Compound; Space group; Case; Method; Remark; Result
wurtzite AlN:Zr with 6.25% cation-site substitution and 2.08% of cation sites vacant for charge compensation; -; (0001) epitaxial film, biaxial strain of -3%, alloy modelled by one Al44Zr3N48 SQS, spatially uniform P reversal passing through hexagonal BN-like layers; LDA; not checked against measurements; "ΔEsw (switching barrier) 526.3 meV per formula unit; end-point energy difference of the switching path (final minus initial) at fixed dopant arrangement 0.2 meV per formula unit; half the switched polarization along c 143.8 μC cm⁻²"
indium interstitial near the heterointerface of an amorphous HfO2 film on amorphous InGaZn4O7; -; 4.4 Å into the amorphous InGaZn4O7 from interface 1, bonded to 5 O at charge +3; HISS; "one site in one model; shallow levels aren't counted; includes a wider rearrangement of the stack; the defect moves or rebonds away from this site"; charge state stable throughout the band gap of amorphous InGaZn4O7 3 e
P at the Σ17 symmetric tilt GB in fcc Cu with boundary plane (410) and tilt axis [001]; -; substituted for Cu, areal solute concentration 1.26 atoms/nm²; LAK + Landauer transport; "the same calculation in r2SCAN missed its lab check on pure metals' clean boundaries; may not be converged"; "added area-specific resistance vs. the undoped boundary 0.11 fΩ m²; AR 0.244 fΩ m²; average reflection probability R 21.6 %; area-normalized Landauer conductance 0.8880 ×10¹⁵ S/m²"
gas-phase ligand exchange Ti(N(CH3)2)2Cl2 + Al(CH3)3 → Ti(N(CH3)2)(CH3)Cl2 + Al(N(CH3)2)(CH3)2; -; -; PBE0-D3(BJ)//ωB97X-D3(BJ); not checked against measurements; ΔHr(T = 298 K) 29.9 kJ/mol
low-cristobalite SiO2(101) (single-silanol coverage: 4.9 nm⁻²); -; "band of the bend of OH bonded to Hf and Si (mixed with the bend of OH bonded to Si; one mode per cell) at the reacting site after the step Hf-O-H* + AlMe3 → Hf-O-AlMe2* + CH4 (earlier: HfCl4 binds at O-H and loses Cl as HCl, then H2O replaces the grafted group's Cl with OH, releasing HCl (three times)), computational cell 1.6 nm² in area"; PBEsol; "not checked against measurements; the product may have lower forms; rough, from few k-points"; IR intensity per cell summed over both in-plane directions 190 km/mol
the gas-phase protolysis Ni(CH2CHCH2)2 + CH3CH2OH → Ni(CH2CHCH2)(CH3CH2O) + CH3CHCH2; -; -; ωB97M-V//ωB97X-D3(BJ); this method missed its lab check on transition metals' reaction enthalpies; "ΔHr(T = 298 K) 62.0 kJ/mol; reaction free energy ΔG at 100 °C and 1 bar 51.0 kJ/mol; reaction free energy ΔG at 200 °C and 1 bar 49.1 kJ/mol; reaction free energy ΔG at 300 °C and 1 bar 47.4 kJ/mol; reaction free energy ΔG at 400 °C and 1 bar 46.0 kJ/mol"
β-Si3N4 (0001) surface without adsorbates; -; "C atom (bonded to O and Mo; C-O 1.13 Å, C-Mo 2.14 Å) of intact adsorbed Mo(CO)6, areal coverage of 0.67 per square nanometer"; r2SCAN on r2SCAN+rVV10 geometries; "the surface is metastable, as it has a lower form; at best metastable, as a reacted form is lower; less sure, as electrons probably drifted into a level that the hole pulls down"; "Bader charge on C in the core-hole state, including the charge of the hole 0.53 e; extra electrons in the adsorbate's Bader volumes with the core hole relative to the ground state (overestimate of charge transfer) 0.42"
pristine Ru(0001) slab; -; band of the antisymmetric C-H stretch of CH3 bonded to Si (3 modes per cell) at the reacting site after the step SiMe3* → SiMe2* + Me* (earlier: SiMe3(NMe2) dissociates at its bond to NMe2), computational cell 1.0 nm² in area; r2SCAN+rVV10; the product may have lower forms; "average length of the bonds undergoing the stretching vibration 1.094 angstrom; longitudinal Cartesian force constant between the bonded atoms 30.1 eV/Å²"
otherwise H-saturated 3C-SiC(001)-2×1 slab; -; reaction H(g) + NH2* → NH* + H2(g) (abstraction by a radical) at a surface Si atom, with an H-terminated Si neighbour, 1.52 nm² supercell; RPBE//r2SCAN+rVV10; "not checked against measurements; an electron probably moves on adsorption; the surface has already gained unpaired spins"; binding energy before reaction (negative if bound) -0.64 eV
gas-phase dissociative ionization e⁻ + AsH(OiPr)2 → AsH(OiPr)⁺ + OiPr + 2 e⁻; -; -; B2GP-PLYP-D3(BJ)//ωB97X-D3(BJ); not checked against measurements; thermochemical threshold at 0 K 10.82 eV
decomposition of adsorbed RhCl(CO)2 to adsorbed RhCl(CO) and adsorbed CO on Rh(211) with 5.6 preadsorbed Al atoms per nm²; -; slab area 1.07 × 10⁻¹⁴ cm² per cell; harmonic transition-state theory on r2SCAN+rVV10//rev-vdW-DF2; "the same calculation in rev-vdW-DF2 missed its lab check on clean surfaces' barriers; a ligand is bound by another atom than usual; an adsorbed state may be short-lived; it may split as it lands; the slab's lower magnetic state isn't used; may be too fast, as any rise to the separated fragments isn't counted"; "decadic logarithm of the forward rate coefficient in s⁻¹ at 200 °C 12.1; decadic logarithm of the forward rate coefficient in s⁻¹ at 300 °C 12.2; decadic logarithm of the forward rate coefficient in s⁻¹ at 400 °C 12.3"
anatase TiO2; I41/amd; Co on Ti's site, charge +1, spin 1, about Cs symmetry, nucleus: O with 1 Co at 1.80 Å and 2 Ti at 2.20 to 2.40 Å, 1.8 Å from the atom with the most spin; HSE06; a lower, rearranged state exists; "smallest-magnitude principal value of the ¹⁷O hyperfine tensor 24.6 MHz; ¹⁷O HFC principal value Aii (second largest in magnitude) 37.7 MHz; ¹⁷O HFC principal value Aii (greatest in magnitude) -158 MHz; core spin-polarisation contribution to A_iso(¹⁷O) 60.3 MHz"
wurtzite-phase Al0.67Sc0.33N(0001) layer between two tungsten (110) contacts held at the same potential; -; 8 cation planes thick, ordered alloy with zigzag chains of the rarer cation, bcc W strained to fit the film, abrupt single-domain model, with 2/3 N added for each outermost cation at its top interface; PBEsol on r2SCAN+rVV10 geometries; "not checked against measurements; an electrode reconstructed"; "ΦBn(P↑) − ΦBn(P↓), averaged over both interfaces -0.17 eV; Eup − E_down per unit area -1.65 J m⁻²"
a-HfAl2O5; -; reaction Hf-O + H2 → Hf-H + H-O of one molecule with one Hf-O bond, encounter complex at a typical 2 Å bond, attacked Hf 7-fold coordinated by O, leaving O bound to 1 Al and 2 Hf at 103° and 121° to the bond; r2SCAN+rVV10; a learned potential made the glass; "q_Bader(attacked Hf) 2.61 e; net Bader charge on the departing O -1.42 e; atoms-in-molecules (AIM) net charge of the molecule's attacking hydrogen -0.02 e; Bader charge q(H) of the transferred atom -0.02 e"
a-InGaZnO (In:Ga:Zn = 2:1:3); -; "Zn atom (neighbours O at 2.03, 2.05, 2.07, 2.09 and 2.19 Å; nearest metal In at 2.85 Å), pristine structure from quench run 6"; HSE06 ΔSCF on r2SCAN geometries; "not checked against measurements; a learned potential made the glass"; EB(Zn 2p) − ⟨EB(Zn 2p, defect-free film)⟩ -0.06 eV
InGaZnO4 (amorphous, surface OH: 6.9 nm⁻²); -; "band of the Si-H stretch of SiH2 bonded to N and O (the higher in wavenumber of 2 such; one mode per cell) at the reacting site before the step O-SiH2(NHtBu)* + H2O → O-SiH2(OH)* + tBuNH2 (earlier: SiH2(NHtBu)2 binds at O-H and loses NHtBu as tBuNH2), computational cell 1.2 nm² in area"; PBEsol; "not checked against measurements; one small patch, and a learned potential made the glass; rough, from few k-points"; IR intensity per cell summed over both in-plane directions 53 km/mol
gaseous PH2(hmds); -; name: (bis(trimethylsilyl)amino)phosphine; B2GP-PLYP-D3(BJ)//ωB97X-D3(BJ); not checked against measurements; "vertical ionization potential 8.84 eV; ionization energy (adiabatic) 7.43 eV"
HfN; Fm-3m; P in an interstitial position (P_i), ground-state configuration, P kicks out N and occupies its site, 1 N neighbours, host N off lattice sites, P supplied by PH3 with H2 evolved; r2SCAN+rVV10 on rescaled r2SCAN geometries; "not checked against measurements; the small cell strains the interstitial, raising its energy"; "solution energy E_sol excluding zero-point energy 6.14 eV; solution energy including r2SCAN zero-point energy 5.99 eV"
O vacancy with added 2 H near the interface of SiO2 on Si(001) (model 3); -; within non-crystalline SiO2, 1.8 Å from interface no. 1; HISS; "one site in one model; a metastable level in HSE06; the passivant doesn't stay bonded at the defect; the same calculation in HSE06 missed its lab check"; (+2/+1) charge transition level above the Si VBM 0.79 eV
one Mg atom on free-standing monolayer 1H-WSe2 with two neighbouring empty Se columns; -; -; r2SCAN+rVV10; "not checked against measurements; leaving the opening costs more"; through-sheet diffusion barrier from the deepest site 1.82 eV
Ta5N6; P63/mcm; Fe on Ta's site, the lowest of the inequivalent sites; PBEsol on r2SCAN geometries; not checked against measurements; Fe impurity formation energy, referenced to bulk Fe and bulk Ta 1.96 eV
surface reaction CH(ads) + O(ads) → OH(ads) + C(ads) on Ir(100); -; -; harmonic transition-state theory on optB88-vdW//rev-vdW-DF2; the same calculation in rev-vdW-DF2 missed its lab check on barriers; "log10 of the forward rate constant in site⁻¹ s⁻¹ at 200 °C and unit coverages -1.7; log10 of the forward rate constant in site⁻¹ s⁻¹ at 300 °C and unit coverages 0.9; log10 of the forward rate constant in site⁻¹ s⁻¹ at 400 °C and unit coverages 2.6; log10(k_rev/s⁻¹) at 300 °C, per site at unit coverages 1.8"
a-InGaZnO (In:Ga:Zn = 4:2:3); -; "O atom (bonded to 2 In and 2 Ga; 3.68 Å from the defect) at an O vacancy with one H 3.5 Å away (charge -1; as H on metal; the missing O was bonded to 3 In and 1 Zn; the metals nearest to the vacant site are In at 1.9 Å, In at 2.2 Å, In at 2.2 Å, In at 2.4 Å and Zn at 2.9 Å)"; r2SCAN; "such values missed their lab check; a learned potential made the glass; it may ionize in a larger cell; metals trap two of the electrons, and in HSE06 such forms are almost never as stable as charge +1"; "¹⁷O quadrupolar coupling constant C_Q 1.71 MHz; EFG asymmetry parameter η 0.16"
the first transition state in the aqueous cleavage of the Si-O bond of SiF3-OSiH3 (a cluster model of SiO2) by H3PO4; -; "4 further explicit waters, etchant at 1 mol/L, associative path; at this point: Si-O forms"; B3LYP-D4/C-PCM; -; "Si-O bond distance (bond to the leaving group) 1.601 angstrom; imaginary frequency (absolute value) 156 cm⁻¹; forming Si–O bond distance 2.274 angstrom; bond angle between the attacking and departing groups 83 °"
aqueous cleavage of the Si-O bond of Si(OH)3-OAs(OH)2 (a cluster model of arsenic-doped oxide) by F⁻ with NH4⁺; -; associative route in 1 M pre-associated etchant with 3 extra explicit solvent waters; ωB97M-V/SMD//B3LYP-D4; "this method missed its lab check; the change with temperature is unreliable"; "free energy of activation ΔG_act (80 °C, max. rise from reactants or any prior minimum) 58.3 kJ/mol; log10 of the reaction rate per bond in 1/s from the Eyring equation at 80 °C with the preassociated etchant complex at 1 M 4.2"
(0001) face of hexagonal-phase La2O3 after hydroxylation, with OH at an areal density of 10.0 nm⁻²; -; "C atom (bonded to 3 H and C; one of 2 alike) of intact adsorbed iPrOH, areal coverage of 0.83 per square nanometer"; HSE06 ΔSCF on r2SCAN+rVV10 geometries; "its lab check passed, but had no case like this; one of several forms of this termination; the surface is metastable, as it has a lower form; a little less sure, as it converged slowly"; C 1s BE (vs. E_vac of the adsorbate-free surface, one-point calibration to experiment) 289.21 eV
a free-standing (001) film of 6 cation layers cut from polar orthorhombic (Pca21) ZrO2; -; polar axis c, 1×2 cell, with 2 × (OH⁻ added on the positive face and H⁺ added on the negative face), doped with 1 Ca for Zr and 1 O vacancy per 53 Å² cell, dopants in the middle layers; r2SCAN+rVV10; not checked against measurements; "mean change on doping in the bond vectors of cation layer 1, counted from the polarization's positive face 0.02 angstrom; mean change on doping in the bond vectors of cation layer 2, counted from the polarization's positive face 0.04 angstrom; mean change on doping in the bond vectors of cation layer 3, counted from the polarization's positive face 0.17 angstrom; mean change on doping in the bond vectors of cation layer 4, counted from the polarization's positive face 0.34 angstrom; mean change on doping in the bond vectors of cation layer 5, counted from the polarization's positive face 0.49 angstrom; mean change on doping in the bond vectors of cation layer 6, counted from the polarization's positive face 0.47 angstrom"
Sr adatom on freestanding h-BN (monolayer) with a Stone-Wales bond-rotation defect; -; at the first-order saddle point of the penetration path; r2SCAN+rVV10; the atom heals the defect; "vertical displacement from the sheet midplane, upward positive -0.17 angstrom; net atomic charge of Sr from Bader analysis 1.49 e; site-projected moment of Sr (Hirshfeld scheme) 0.00 μB; net spin moment 0.0 μB; distance of closest approach between Sr and N atoms 2.18 angstrom; distance of closest approach between Sr and B atoms 2.56 angstrom"
gas-phase ligand exchange Pt(CH3)3Cp + SiH3N(CH3)2 → Pt(N(CH3)2)(CH3)2Cp + SiH3CH3; -; -; transition-state theory with Eckart tunneling on PW6B95-D3(BJ)//ωB97X-D3(BJ); not checked against measurements; "base-10 logarithm of the limiting high-pressure rate constant k∞ in cm³ molecule⁻¹ s⁻¹ at 100 °C -42.9; base-10 logarithm of the limiting high-pressure rate constant k∞ in cm³ molecule⁻¹ s⁻¹ at 200 °C -37.5; base-10 logarithm of the limiting high-pressure rate constant k∞ in cm³ molecule⁻¹ s⁻¹ at 300 °C -33.9; base-10 logarithm of the limiting high-pressure rate constant k∞ in cm³ molecule⁻¹ s⁻¹ at 400 °C -31.3"
interstitial hydrogen close to the interface of a HfO2/SiO2 bilayer on (001)-oriented Si0.75Ge0.25 biaxially strained to the Si lattice constant; -; 0.1 Å into the Si0.75Ge0.25 from interface 1, the upper (001) face of Si0.75Ge0.25 against SiO2, bonded to 1 Ge + 1 Si at charge +1, bonded to 1 Si at charge -1; HISS; "one site in one model; shallow levels aren't counted"; "thermodynamically stable charge state for EF at the Si0.75Ge0.25 valence band maximum 1 e; q (EF at Si0.75Ge0.25 CBM) -1 e"
hydroxylated monoclinic HfO2 (-111) with terminal and bridging OH densities of 2.3 and 2.3 nm⁻²; -; one impact of a neutral 25 eV Ar atom, incident along the normal, aimed at a point 0.1 Å from the highest Hf atom, on a line that passes 1.78 Å from O 0.7 Å below the top and 0.10 Å from Hf 1.7 Å below the top, slab at 0 K, depths below the host's highest atom, negative above it; r2SCAN molecular dynamics; one trajectory, not a mean; "r(projectile–nearest atom) at t = 1.2 fs 3.61 angstrom; r(projectile–nearest atom) at t = 7.1 fs 3.10 angstrom; r(projectile–nearest atom) at t = 13 fs 2.67 angstrom; r(projectile–nearest atom) at t = 18.9 fs 2.29 angstrom; r(projectile–nearest atom) at t = 26.2 fs 1.74 angstrom; r(projectile–nearest atom) at t = 30.2 fs 1.57 angstrom"
amorphous In-Zn mixed oxide with a molar In-to-Zn ratio of 5:1; -; "O atom (of a hydroxyl; neighbours Zn at 2.18 Å (which has 5 O), In at 2.27 Å (6 O), In at 2.37 Å (6 O); H at 0.970 Å; 0.97 Å from the defect) at interstitial H (charge -1; as a hydroxyl; nearest metals In at 2.4 Å, Zn at 2.5 Å, In at 2.7 Å, In at 2.9 Å and In at 2.9 Å)"; HSE06 ΔSCF on r2SCAN geometries; "a learned potential made the glass; it may ionize in a larger cell; metals trap two of the electrons, and in HSE06 such forms are almost never as stable as charge +1; without the cell's charged background, about 0.2 eV higher per unit of positive charge"; EB(O 1s) − ⟨EB(O 1s, defect-free film)⟩ 1.26 eV